DFT results

When NaSbI<sub>4</sub> (space group C2/m, No. 12) is calculated with HSE06, the calculated E<sub>gap</sub> is 2.02 eV. We ran r²SCAN on SrCaPt8B2 (space group P6/mmm) and found that its density is 14.40 g/cm3, its decomposition energy ΔE<sub>d</sub> (compound minus competing phases) is -10 meV/atom, its cohesive energy E<sub>c</sub> is 5.85 eV/atom and its electronic density of states at the Fermi level N(E<sub>F</sub>) is 0.45 per eV per atom. When the (210) surface of B2 HfCo (space group Pm-3m) is calculated with r²SCAN, the work function φ is 3.91 eV. We ran r²SCAN on antiperovskite Na<sub>3</sub>OI and found that its ΔE<sub>f</sub> is -1.43 eV/atom.